Relaxed structures from a DFT study of interstitial O in amorphous In-Ga-Zn oxide (In:Ga:Zn = 2:1:1)

They can include metastable forms and reference structures, such as a clean host or a free molecule. Learned potentials proposed many of the starting structures, and made any amorphous part.

A periodic cell (Ga18In36O100Zn18, charge -1, net moment 1 μB), relaxed in r2SCAN:
172
Lattice="13.0108 0 0 0 13.0108 0 0 0 13.0108" pbc="T T T"
O 7.305 3.357 0.144
In 12.237 0.595 0.173
Zn 5.202 6.308 0.22
O 5.825 10.364 0.169
Zn 8.016 5.146 0.308
O 8.906 6.914 0.289
O 11.666 6.849 0.432
Zn 4.323 3.203 0.669
Zn 10.497 11.074 0.678
O 12.814 4.073 0.752
In 1.339 10.7 0.76
O 5.371 1.334 0.897
Ga 7.193 1.689 0.928
Ga 0.189 5.846 1.133
O 6.403 7.567 1.125
O 4.492 4.966 1.344
Zn 2.396 7.828 1.336
O 3.236 9.761 1.257
Zn 11.028 3.403 1.46
O 9.572 4.734 1.515
O 0.579 8.8 1.482
Zn 1.037 2.731 1.601
O 2.93 2.396 1.801
O 12.334 11.175 1.82
In 3.507 0.401 1.925
O 12.905 1.071 2.04
In 10.253 6.788 2.082
Zn 5.986 10.649 2.063
O 1.694 6.223 2.191
O 8.269 1.735 2.391
O 9.731 11.86 2.361
O 10.387 8.909 2.534
O 1.924 11.871 2.52
Zn 12.257 9.401 2.768
Ga 0.13 12.475 2.838
O 12.098 5.953 2.904
O 4.772 12.02 2.92
O 7.6 9.921 3.031
In 8.619 3.746 3.078
O 6.502 3.903 3.135
Ga 4.974 4.91 3.102
In 7.02 7.736 3.085
Zn 9.521 0.566 3.157
Ga 9.399 10.294 3.285
O 10.681 2.954 3.361
O 5.21 9.319 3.375
In 3.294 10.32 3.359
O 0.961 3.409 3.466
O 8.678 6.482 3.546
O 5.377 6.595 3.805
In 0.847 6.939 3.917
O 2.655 8.268 3.861
O 2.994 0.964 4.198
Ga 2.515 2.809 4.191
In 12.202 4.178 4.225
O 3.875 4.088 4.34
O 12.915 8.707 4.503
O 12.95 12.311 4.614
Ga 4.151 7.665 4.692
Zn 6.495 3.033 4.846
Ga 6.342 9.861 4.788
In 4.745 12.874 4.998
O 8.39 3.502 5.125
O 9.874 10.624 5.074
O 9.719 0.569 5.169
Zn 1.784 12.698 5.215
O 6.352 1.175 5.299
O 7.544 8.56 5.31
O 3.248 11.267 5.313
Ga 9.03 6.22 5.363
O 6.398 11.508 5.501
O 10.535 5.128 5.571
O 0.216 5.67 5.565
In 11.298 12.051 5.801
In 10.106 2.708 5.881
O 4.992 8.945 5.851
O 12.135 2.9 6.009
In 7.884 12.885 5.991
O 2.225 3.021 6.108
O 10.207 7.551 6.137
O 3.982 6.554 6.247
Ga 0.35 9.033 6.23
O 7.543 6.059 6.376
O 5.766 3.67 6.548
In 3.793 4.454 6.546
Ga 11.674 6.31 6.623
In 8.954 9.412 6.616
O 2.085 8.922 6.853
O 1.221 0.06 6.992
O 4.186 0.42 7.041
In 5.991 7.387 7.036
O 12.435 10.485 6.974
In 0.541 4.003 7.139
In 3.818 10.179 7.143
O 12.729 7.695 7.395
O 8.758 11.454 7.458
In 5.515 1.87 7.62
O 11.291 0.085 7.653
In 2.494 1.466 7.763
O 9.174 2.904 7.823
In 7.292 4.581 7.825
O 7.22 0.635 7.911
O 2.224 5.254 7.959
In 2.779 7.278 7.997
O 11.914 5.142 8.166
O 9.977 8.477 8.196
O 7.32 8.617 8.179
In 0.698 11.611 8.289
O 3.826 3.002 8.421
O 4.538 8.462 8.448
O 5.786 5.885 8.543
O 5.406 10.965 8.59
Ga 10.032 12.21 8.631
O 0.959 2.577 8.679
O 2.695 10.93 8.83
Zn 12.402 1.366 8.854
In 11.891 8.932 8.874
Zn 7.139 11.951 8.882
Ga 8.224 1.835 9.048
Zn 8.573 7.341 9.034
O 6.612 2.92 9.142
O 8.749 5.463 9.094
In 10.248 4.035 9.348
Ga 6.072 9.328 9.415
O 10.788 10.824 9.576
O 0.348 10.108 9.738
O 9.055 0.27 9.767
In 2.709 4.099 9.775
Ga 4.194 11.76 9.842
Zn 12.706 5.882 9.871
O 2.112 7.808 9.943
O 0.165 12.872 9.884
O 3.294 0.422 10.008
O 11.336 2.364 10.109
O 7.59 10.614 10.233
Zn 5.502 6.495 10.327
Ga 2.123 9.652 10.293
O 11.967 7.576 10.527
O 8.638 2.841 10.64
O 0.941 4.657 10.673
O 3.738 5.639 10.757
O 5.731 12.593 10.754
O 8.96 7.999 10.858
O 11.124 4.961 11.036
O 5.993 8.329 10.98
In 9.546 9.992 10.993
O 3.799 10.324 11.043
Zn 12.213 11.377 11.062
In 6.608 3.618 11.18
In 1.681 0.326 11.329
Ga 2.564 6.823 11.493
In 9.632 1.26 11.624
O 4.599 2.983 11.666
In 12.508 3.42 11.65
O 6.554 5.627 11.84
In 10.344 6.696 11.761
In 4.651 0.937 11.863
O 1.545 9.476 12.049
In 7.108 11.647 12.078
O 11.319 9.867 12.233
O 10.724 12.518 12.207
O 0.746 1.88 12.307
In 12.826 8.376 12.434
In 7.473 8.347 12.544
O 0.478 12.047 12.452
O 7.857 0.503 12.643
O 1.149 6.673 12.622
O 3.784 7.666 12.728
Ga 4.237 9.518 12.663
O 8.562 10.248 12.832
O 10.941 2.263 12.923
O 3.149 12.923 12.877

A periodic cell (Ga18In36O100Zn18, charge -1, net moment 1 μB), relaxed in HSE06:
172
Lattice="13.0108 0 0 0 13.0108 0 0 0 13.0108" pbc="T T T"
In 12.24 0.618 0.145
O 7.342 3.314 0.15
Zn 5.202 6.308 0.23
O 5.788 10.406 0.198
Zn 8.023 5.115 0.319
O 8.921 6.876 0.261
O 11.664 6.856 0.422
Zn 4.342 3.177 0.703
O 12.81 4.081 0.727
Zn 10.521 11.075 0.687
In 1.327 10.704 0.767
O 5.373 1.307 0.937
Ga 7.19 1.655 0.94
Ga 0.179 5.852 1.125
O 6.425 7.572 1.104
Zn 2.367 7.833 1.305
O 3.212 9.758 1.266
Zn 11.017 3.415 1.435
O 4.533 4.948 1.356
O 0.563 8.809 1.463
Zn 1.022 2.74 1.61
O 9.551 4.737 1.559
O 12.335 11.173 1.829
O 2.928 2.4 1.868
In 3.496 0.395 1.96
O 12.918 1.061 2.005
In 10.245 6.786 2.077
Zn 5.983 10.662 2.088
O 1.675 6.239 2.184
O 8.268 1.699 2.399
O 9.72 11.816 2.369
O 10.392 8.897 2.538
O 1.914 11.856 2.54
Zn 12.258 9.394 2.772
Ga 0.124 12.48 2.83
O 12.092 5.964 2.885
O 4.752 12.017 2.948
In 8.637 3.686 3.09
Ga 5.013 4.915 3.11
In 7.004 7.756 3.064
O 7.597 9.908 3.06
Zn 9.475 0.5 3.182
O 6.538 3.916 3.171
O 10.7 2.961 3.338
Ga 9.401 10.261 3.305
O 5.208 9.325 3.388
In 3.292 10.314 3.371
O 0.946 3.431 3.462
O 8.677 6.57 3.545
O 5.38 6.615 3.787
In 0.844 6.943 3.907
O 2.657 8.27 3.88
Ga 2.53 2.821 4.116
O 2.99 0.965 4.213
In 12.179 4.198 4.208
O 3.89 4.093 4.321
O 12.938 8.707 4.505
O 12.923 12.345 4.604
Ga 4.158 7.669 4.695
Ga 6.336 9.864 4.806
Zn 6.515 3.02 4.875
In 4.742 12.88 5.012
O 8.419 3.461 5.127
O 9.894 10.608 5.087
O 9.698 0.545 5.186
Zn 1.774 12.671 5.199
O 6.361 1.154 5.269
O 3.257 11.261 5.328
Ga 9.018 6.264 5.351
O 7.536 8.583 5.356
O 10.527 5.184 5.532
O 0.204 5.689 5.544
O 6.394 11.511 5.509
In 11.303 12.036 5.81
In 10.112 2.673 5.889
O 4.986 8.946 5.858
O 12.115 2.936 5.986
In 7.857 12.898 6.021
O 2.218 3.069 6.057
O 4.01 6.552 6.243
O 10.19 7.584 6.171
Ga 0.365 9.03 6.234
O 7.531 6.05 6.352
In 3.795 4.466 6.501
O 5.754 3.66 6.568
Ga 11.66 6.327 6.605
In 8.936 9.447 6.635
O 2.097 8.907 6.864
O 1.237 0.046 6.986
O 4.18 0.482 7.027
In 6.014 7.405 7.029
O 12.478 10.498 6.969
In 0.526 4.04 7.093
In 3.817 10.169 7.156
O 12.712 7.708 7.386
O 8.748 11.473 7.466
O 11.291 0.067 7.649
In 2.462 1.535 7.628
In 5.49 1.897 7.682
O 9.201 2.874 7.825
In 7.274 4.603 7.825
O 7.192 0.653 7.934
O 2.225 5.28 7.916
In 2.815 7.283 7.996
O 11.909 5.154 8.137
O 9.992 8.487 8.164
O 7.332 8.616 8.188
In 0.724 11.619 8.299
O 3.789 3.009 8.417
O 4.552 8.467 8.441
O 5.808 5.92 8.539
O 0.949 2.604 8.602
O 5.403 10.96 8.615
Ga 10.031 12.209 8.637
O 2.702 10.919 8.841
Zn 12.418 1.369 8.855
In 11.895 8.94 8.866
Zn 7.126 11.97 8.921
Ga 8.23 1.842 9.047
O 8.769 5.45 9.044
Zn 8.596 7.334 9.02
O 6.624 2.952 9.148
In 10.254 4.031 9.324
Ga 6.088 9.322 9.417
O 10.778 10.819 9.581
In 2.655 4.13 9.713
O 0.348 10.11 9.726
O 9.059 0.275 9.766
Zn 12.684 5.888 9.844
O 2.136 7.812 9.938
Ga 4.198 11.737 9.876
O 0.185 12.875 9.882
O 3.323 0.384 10.096
O 11.352 2.393 10.082
O 7.602 10.611 10.241
Zn 5.499 6.47 10.336
Ga 2.119 9.647 10.297
O 11.973 7.588 10.518
O 8.633 2.814 10.649
O 0.916 4.655 10.644
O 3.713 5.619 10.737
O 8.992 7.989 10.844
O 5.742 12.568 10.793
O 11.11 4.967 11.012
O 6.022 8.311 10.971
In 9.547 9.982 10.996
O 3.791 10.306 11.063
Zn 12.22 11.372 11.062
In 6.615 3.583 11.208
In 1.685 0.323 11.345
Ga 2.569 6.825 11.485
In 9.599 1.24 11.646
In 12.494 3.426 11.629
O 4.657 2.927 11.72
O 6.545 5.59 11.845
In 10.365 6.697 11.753
In 4.65 0.892 11.906
O 1.522 9.491 12.047
In 7.107 11.607 12.094
O 11.316 9.869 12.228
O 10.726 12.529 12.223
O 0.732 1.886 12.27
In 12.823 8.381 12.428
In 7.499 8.296 12.513
O 0.476 12.055 12.46
O 1.154 6.686 12.616
O 7.857 0.458 12.67
O 3.787 7.668 12.719
Ga 4.23 9.525 12.689
O 8.539 10.195 12.815
O 10.931 2.267 12.898
O 3.125 12.948 12.932
